Simulation summary

With r2SCAN + T-matrix and Boltzmann transport, we obtain for interstitial Mg in BN (space group F-43m) (charge +2, no free-carrier scattering, 1e20 defects/cm³) (remark: this method missed its lab check on dopants that give free carriers; the defect's scattering is probably a little low) a thermal conductivity (lattice part, 200 K) of 531 W/(m K), a thermal conductivity (lattice part, 400 K) of 241 W/(m K) and a thermal conductivity (lattice part, 600 K) of 202 W/(m K).
With CCSD(T)//ωB97X-D3(BJ), we obtain for the gas-phase dissociation CH3CCl3 → CCl3 + CH3 (parent molecule: 1,1,1-trichloroethane) (remark: not checked against measurements) a D_0 of 3.68 eV.
Calculations on a Si atom (bonded to 3 H and N) of intact adsorbed SiH3(NiPr2) on p(2×2) asymmetric-dimer reconstruction of clean Si(100) (coverage 0.85 per nm²) with PBEsol ΔSCF on r2SCAN+rVV10 geometries (remark: not checked against measurements; at best metastable, as a reacted form is lower) yield a ΔBE(Si 2p3/2) vs. Si bonded to 3 H and N in SiH$_3$(NiPr$_2$)(g) of -0.14 eV.
Calculations on B-La co-doped wurtzite AlN with 12.5% B and 12.5% La on the cation sites (stress-free, one quasi-random Al36B6La6N48 cell, single domain) with DFT-PBEsol (remark: the same calculation in r2SCAN+rVV10 missed its lab check) yield a piezoelectric strain coefficient d33,f of a laterally clamped film, along c of 6.45 pm/V.
With DFT-r2SCAN, we obtain for the (20-21) twin boundary in WC-type WC (remark: not checked against measurements) a work of separation, W$_{sep}$ of 5.10 J/m².
Calculations on the intermediate in the aqueous cleavage of the Zr-N bond of Zr(OH)3-NHZr(OH)3 (a cluster model of the oxidised surface of a nitride of Zr) by HF (3 further explicit waters, etchant at 1 mol/L, a path on which the metal first binds the new group; at this point: with the bond whole and a new group other than water on the metal) with B3LYP-D4/C-PCM yield an internuclear distance of the scissile Zr–N bond to the leaving group of 2.306 Å, a length of the new Zr-F bond of 2.011 Å and an angle between the newly bound group and the leaving group at the reaction center of 159 deg.
With ωB97M-V//ωB97X-D3(BJ), we obtain for the gas-phase dissociative electron attachment e⁻ + Hf(OMe)3(SMe) → Hf(OMe)3 + SMe⁻ (remark: not checked against measurements) an E$_{th}$ (thermochemical, 0 K) of 2.10 eV.
With DFT-r2SCAN, we obtain for Pca2_1 ZrO$_2$:(Y,Sc) with 3.12% Y and 3.12% Sc on the cation sublattice and 1.56% charge-compensating V_O on the O sublattice (stress-free, one quasi-random Zr30YScO63 cell) (remark: not checked against measurements) a calculated VBM–CBM gap (counting any defect levels) of 3.9 eV.
With RPBE on r2SCAN+rVV10 geometries, we obtain for a wurtzite-type ZnO(0001) capacitor with N-terminated NbN(111) electrodes at zero bias (8 cation planes thick, rock-salt NbN strained to fit the film, abrupt single-domain model) (remark: not checked against measurements; an electrode reconstructed; sensitive to the k-mesh; carriers spilled into the film in r2SCAN+rVV10, so barriers and fields reflect a pinned band edge, not the interface) an out-of-plane electric field in the film (negative when opposite to the polarization) of 2.8 MV/cm.
With scalar-relativistic r2SCAN, we obtain for a neutral As atom interacting with a neutral In atom in vacuum (lowest electronic state found, spin-unrestricted) a total spin squared ⟨S²⟩ at an interatomic distance of 0.7 Å of 0.73, a total spin squared ⟨S²⟩ at an interatomic distance of 0.8 Å of 0.00, a total spin squared ⟨S²⟩ at an interatomic distance of 0.9 Å of 0.00, a total spin squared ⟨S²⟩ at an interatomic distance of 1 Å of 0.00, a total spin squared ⟨S²⟩ at an interatomic distance of 1.1 Å of 0.00 and a total spin squared ⟨S²⟩ at an interatomic distance of 1.2 Å of 0.00.
Calculations on SiCl2N(C(CH3)(NCH3))(CH3) adsorbed on Ni/Si-terminated NiSi(010) (axes b < a < c) with rev-vdW-DF2 yield an intramolecular N–Si bond length of the adsorbed species of 1.81 Å and a max. Si-Cl bond length (adsorbate) of 2.13 Å.
Calculations on Hf$_{0.25}$Zr$_{0.75}$O$_2$ in the tetragonal P42/nmc structure with Sr replacing 3.12% of the cations, charge-balanced by vacancies on 1.56% of the O sites (stress-free, one quasi-random Zr24Hf7SrO63 cell) with r2SCAN+rVV10 (remark: this method missed its lab check; the tetragonal cell is distorted, and is tetragonal only on average) yield a mean static k value at fixed strain of 37.5, a lowest principal clamped static permittivity ε^S of 27.5, an intermediate principal low-frequency dielectric constant at constant strain, ionic plus electronic of 41.8 and a highest principal static relative permittivity at constant strain of 43.3.
Calculations on a surface S atom (bonded to H and Zn, and to Hf of the adsorbate; 0.3 Å below the adsorbate-free surface's top heavy atom; one of 2 alike) beside the adsorbed product of the step S-H* + HfCl4 → S-HfCl3* + HCl on zinc-blende ZnS(110), with one H2S for each top Zn, a third of them split into SH and H (coverage 0.82 per nm²) with r2SCAN on r2SCAN+rVV10 geometries (remark: the surface is metastable, as it has a lower form; the product may have lower forms) yield a ground-state q$_{Bader}$(S) of -0.53 e, a S Bader charge (core-hole state, incl. hole charge) of -0.36 e and a spread of initial-state S 2p3/2 binding-energy shifts over like sites (maximum minus minimum) of 0.12 eV.
With r2SCAN+rVV10, we obtain for rock-salt AlN doped with 25 at.% Er (cation basis) (stress-free, one quasi-random Al36Er12N48 cell) (remark: not checked against measurements) a lattice parameter a of 4.311 Å.
With DFT-PBEsol, we obtain for TiO$_2$ (anatase, 8 f.u.) with Ti partially replaced by 1 Gd and 1 Ta (lowest arrangement found, stress-free, space group P1, the ideal anatase cell's axes a ≤ b) (remark: the same calculation in r2SCAN+rVV10 missed its lab check; the cell is polar, so this may be a frozen ferroelectric's response) a soft-mode frequency (E ∥ a) of 126 cm^-1, a wavenumber of the soft transverse optical phonon polarised along b of 233 cm^-1, a c-axis soft-mode frequency of 261 cm^-1, a fraction of the a-axis ionic permittivity due to the soft mode of 0.15, a Δε$_{soft}$/ε$_{ion}$ along b of 0.17 and a soft-mode fraction of the ionic dielectric constant along c of 0.14.
Calculations on Al substituting for Ti at the (001) stacking fault in orthorhombic TiSi$_2$ (space group No. 70) (with a shift of 1/4[110], axes b < a < c) with PBEsol on r2SCAN geometries (remark: not checked against measurements) yield a segregation energy at the site closest to the fault plane (negative = bound) of -0.191 eV.
Calculations on HfCl4 adsorbed on a full inhibitor layer of benzotriazole (bound by benzotriazole + OH* → C6H4N3* + H2O; 2.1 per nm²) on a-SiO$_2$ with a surface OH coverage of 4.1 per nm² (1.45 nm² cell, gas at 10 Pa) with transition-state theory on r2SCAN+rVV10 (remark: not checked against measurements; one patch of a glass that a learned potential made; the slab has a lower form; with estimated vibrations) yield a lg θ$_{eq}$ for molecular adsorption at 250 °C, with no reactions considered of -2.2.
With PBE0-D3(BJ)//ωB97X-D3(BJ), we obtain for the gas-phase dissociative ionization e⁻ + ZnMe(nPr) → Zn(nPr) + CH3⁺ + 2 e⁻ (remark: not checked against measurements) an E$_{th}$ (thermochemical, 0 K) of 12.96 eV.
Calculations on Ir incorporated on the Ga sublattice in monoclinic InGaZnO$_4$ (space group No. 10) (with its cations ordered, net spin 1 μB at charge +3 and 0 μB at charge +2) with HISS (remark: such barriers missed their lab check, and real ones can be far lower) yield a classical electron-capture energy barrier from the crossing of the configuration-coordinate curves, initial charge +3 of 1.84 eV, an electron capture barrier from Marcus theory (initial charge state +3) of 2.09 eV, a hole capture barrier E$_b$ (classical, CCD, initial charge state q = +2) of 0.10 eV and a hole capture barrier from Marcus theory (initial charge state +2) of 0.10 eV.
Calculations on the C$_2$H$_2$ adsorbate on the mixed molybdenum/nitrogen termination of beta-Mo$_2$N(001) with detailed balance with unit sticking on optB88-vdW//rev-vdW-DF2 (remark: the same calculation in rev-vdW-DF2 missed its lab check on binding energies) yield a log₁₀ of the desorption rate coefficient in s⁻¹ at 200 °C of -11.6, a log₁₀ of the desorption rate coefficient in s⁻¹ at 300 °C of -6.7 and a log₁₀ of the desorption rate coefficient in s⁻¹ at 400 °C of -3.3.
With DFT-HSE06, we obtain for the F–H complex ($\mathrm{F_{O}}$–$\mathrm{H_{i}}$) in monoclinic HfO$_2$ (on the O site with 3 Hf neighbours at a mean 2.08 Å, net spin 1 μB at charge -1 and 0 μB at charge -2, in a metastable form at charge -2) (remark: one charge is never the lowest (negative U); one charge would lose its carrier to a band; such energies were too low in their lab check) a vertical absorption energy for exciting an electron from the defect at charge -2 to the conduction band of 0.80 eV.
With DFT-r2SCAN, we obtain for a Zn atom (neighbours O at 1.85, 1.93 and 1.96 Å; nearest metal Ga at 2.73 Å; 2.16 Å from the defect) at an O vacancy (charge +1; the missing O was bonded to 4 Zn; nearest metals Zn at 1.8 Å, Zn at 2.0 Å, Zn at 2.2 Å, Zn at 2.7 Å and Zn at 3.6 Å) in amorphous Ga-Zn oxide (Ga:Zn = 1:5) (remark: not checked against measurements; a learned potential made the glass; the isotropic part lacks core polarization; this form is never the stable one in HSE06) an isotropic ⁶⁷Zn hyperfine coupling constant of 16.2 MHz, a ⁶⁷Zn hyperfine principal value (smallest in magnitude) of 12.8 MHz, a principal ⁶⁷Zn hyperfine coupling constant of intermediate magnitude of 15.0 MHz and a largest-magnitude ⁶⁷Zn A-tensor principal component of 20.9 MHz.
Calculations on gaseous MoOCl3⁻ (triplet, anion of: trichlorooxomolybdenum) with PBE0-D3(BJ)//ωB97X-D3(BJ) (remark: the singlet is spin-contaminated, so the true gap is probably about twice this) yield a singlet–triplet electronic energy gap (E$_S$ − E$_T$) of 0.28 eV.
With RPBE on r2SCAN+rVV10 geometries, we obtain for single yttrium atom on free-standing graphene with a divacancy whose 4 rim atoms alternate N, O, N, ... (remark: the same calculation in r2SCAN+rVV10 missed its lab check) an adsorption energy at the most stable site, relative to the isolated atom (positive = bound) of 5.40 eV, a saddle-point energy for permeation relative to the free atom of -3.37 eV, a most favorable site energy, adatom on the perfect sheet as reference of -4.45 eV and a transition-state energy of through-layer migration, adatom on the pristine layer as reference of -2.42 eV.